Formula & Symmetry & System & Functional & Result \\
\hline
As2 Ca1 Ta1 & R$\bar{3}$m & point defect Sr$_\text{Ca}$, 1/7 substitution & PET-OMat-S (machine-learned potential) & substitutional energy 0.25 eV \\
Ag3 Cu1 & P$\bar{6}$m2 & - & r2SCAN+D4 & ΔE$_{f}$ 0.09 eV per atom \\